Simulation summary

- 5-atom antimony nucleus on the clean distorted cubic TaN(100) surface, unreacted on the surface: DFT-PBEsol (remark: the same calculation in r2SCAN+rVV10 missed its lab check; a larger cell may hold a lower, longer shape; a soft, vacancy-free slab, unlike the real crystal) energy of the heaped or upright form less the flat-lying form 0.73 eV
- the aqueous equilibrium [Sn(OH)4(H2O)2] + H3PO4 ⇌ [Sn(H2PO4)(OH)3(H2O)2] + H2O, ligand, in any protonation state: phosphate: ωB97M-V/SMD//B3LYP-D4 with no outer waters (remark: not checked against measurements, and ωB97M-V/SMD's mean absolute error on binding constants is 8.1 log units) log10(K_eq) at T = 25 °C 7.0, standard Gibbs free energy of reaction at 25 °C -40.2 kJ/mol
- a-Al2O3 with an areal fluorine density of 7.2×10¹⁴ cm⁻², ligand transfer F* + SiHCl(CH3)2 → Cl* + SiHF(CH3)2, which hands Cl to a top Al atom (originally bonded to 2 O and 2 F), 1.11 nm² surface cell: transition-state theory on rev-vdW-DF2//r2SCAN+rVV10 (remark: r2SCAN+rVV10 missed its lab check on barriers; one patch of a glass that a learned potential made; the barrier may be largely the molecule's release from another site; the surface is metastable, as it has a lower form) base-10 logarithm of the forward rate per unoccupied site in s⁻¹, from the gas at 1 Torr, 150 °C -2.4, base-10 logarithm of the forward rate per unoccupied site in s⁻¹, from the gas at 1 Torr, 250 °C -1.9, base-10 logarithm of the forward rate per unoccupied site in s⁻¹, from the gas at 1 Torr, 350 °C -1.6, log10 of the kinetic constant in s⁻¹ for the adsorbed molecule passing over the barrier at 150 °C 1.8, log10 of the kinetic constant in s⁻¹ for the adsorbed molecule passing over the barrier at 250 °C 3.8, log10 of the kinetic constant in s⁻¹ for the adsorbed molecule passing over the barrier at 350 °C 5.2
- Si(110) surface with all other sites capped by H, band of the bend of SiH bonded to three Si (2 modes per cell) at the reacting site after the step SiH3* → SiH* + H2(g) (at two bonded surface atoms (Si-SiH3 and Si-H)), cell area 1.3 nm²: DFT-PBEsol (remark: not checked against measurements; the product may have lower forms; rough, from few k-points) integrated IR absorption intensity per cell, summed over both in-plane polarisations 310 km/mol
- CH3C(C)C(CH3)CO* dissociation to CH2C(C)C(CH3)CO* + H* at the (10-15) surface of ruthenium: r2SCAN+rVV10//rev-vdW-DF2 (remark: the same calculation in rev-vdW-DF2 missed its lab check) activation energy from the adsorbed reactant 0.07 eV
- Se_W defect in freestanding single-layer 2H-WSe2 at −2% biaxial strain: r2SCAN+rVV10+SOC (remark: an unsure charge correction; such values missed their lab check) charge-state transition level (-/2-) referenced to the VBM 1.94 eV, charge-state transition level (-/2-) under the CBM -0.52 eV, charge-state transition energy E(-1/-2) on the absolute vacuum scale -3.08 eV
- Sn-alloyed polar Pca2₁ HfO2 with Sn on 12.5% of cation sites, no applied stress, one SQS realization with cell contents Hf28Sn4O64: hybrid DFT (HSE06) (remark: not checked against measurements) theoretical bandgap (counting any defect levels) 5.57 eV
- HfO2 [Pca21], Si on Hf's site, in its lowest form at each charge: DD-r2SCAN (remark: not checked against measurements) charge-state transition level (+/0) referenced to the VBM 1.40 eV, dε(+1/0)/dP, referenced to the VBM -5 meV/GPa, pressure coefficient of the (+1/0) transition level relative to the conduction band, as depth below the CBM 16 meV/GPa
- tetragonal (P42/nmc) Hf0.5Zr0.5O2 with Sr on 9.38% of the cation sites and compensating vacancies on 4.69% of the O sites, stress-free, one quasi-random Zr15Hf14Sr3O61 cell: r2SCAN+rVV10 (remark: the tetragonal cell is distorted, and is tetragonal only on average; nearer to cubic than to tetragonal) V per cation 33.80 Å³
- Ni(dmap)2 adsorbed on Ni/Si-terminated NiSi(111) precovered with 2.6 Si per nm², 1.54 nm² cell, dmap: 1-dimethylamino-2-propoxide: r2SCAN+rVV10//rev-vdW-DF2 (remark: the same calculation in rev-vdW-DF2 missed its lab check on clean surfaces) energy of adsorption (negative = exothermic) -2.05 eV
- O at an interstitial site in amorphous In-Ga-Zn oxide (In:Ga:Zn = 1:2:1 at. ratio), at a site where it rests at charge 0 as a peroxide ion, with O bonded to Zn at 2.08 Å, Ga at 2.17 Å, In at 2.22 Å, and O bonded to Ga at 2.12 Å, In at 2.18 Å, Fermi level at the conduction band minimum, against ½O2: DFT (r2SCAN) (remark: a learned potential made the glass; not checked against measurements, and a related check on crystals missed; a single hole may be bound too weakly; one site in one model; a lower form of another sort isn't counted; the holes would rather be in the valence band) E_form, charge state -1 0.26 eV
- polar orthorhombic (Pca21) Hf0.5Zr0.5O2 with uncompensated vacancies on 1.56% of the O sites, (111) film at 0% biaxial strain, one quasi-random Hf16Zr16O63 cell, single domain, axis 1 the long one and 3 along the polarization as counted from fluorite: DFT-PBEsol (remark: not checked against measurements) elastic constant C44 86 GPa, elastic constant C55 89 GPa, elastic constant C66 127 GPa
- bare W(110), reaction [C2H3N3]* + Mo(CO)6 → [C2H3N3]Mo(CO)5* + CO at a full inhibitor layer of 1,2,4-triazole (bound by triazole → C2H3N3*; 2.7 per nm²), 1.48 nm² cell, gas at 10 Pa: transition-state theory on optB88-vdW//r2SCAN+rVV10 (remark: not checked against measurements; with estimated vibrations) log10 of the net rate per site in s⁻¹ at 150 °C, ignoring competing reactions 4.2, log10 of the net rate per site in s⁻¹ at 250 °C, ignoring competing reactions 3.9, log10 of the net rate per site in s⁻¹ at 350 °C, ignoring competing reactions 3.7
- freestanding (001)-oriented tetragonal Hf0.5Zr0.5O2 (P42/nmc) thin film with a thickness of 6 cation layers, top and bottom each with 2 extra O as peroxide per 26 Å² cell, alternating atomic layers of Hf and Zr, (hkl) in the 3.6 × 3.6 × 5.2 Å setting: r2SCAN+rVV10 (remark: not checked against measurements; rough) triplet–singlet energy difference (positive when the singlet is lower) 4.0 eV
- gas-phase ion-pair formation e⁻ + InHMeCl → InHMe⁺ + Cl⁻ + e⁻: ωB97M-V//ωB97X-D3(BJ) (remark: not checked against measurements) thermodynamic threshold (T = 0 K) 6.92 eV
- zinc-blende AsIn, Ga_In defect, neutral defects at 1e20 cm⁻³: r2SCAN + T-matrix and Boltzmann transport (remark: this method missed its lab check; the host's gap nearly or wholly closes in this functional) average mass-only phonon-defect scattering rate at 0.5 THz 0.0097 ns⁻¹, average mass-only phonon-defect scattering rate at 1 THz 0.24 ns⁻¹, average mass-only phonon-defect scattering rate at 1.5 THz 3.7 ns⁻¹, average mass-only phonon-defect scattering rate at 2 THz 11 ns⁻¹